Simulation summary

HSE06+D3 gives Sr2TeI2 (space group P-3m1, #164) ((0001) biaxial strain, ε = -1%) an atomic volume of 42.7 Å³/atom.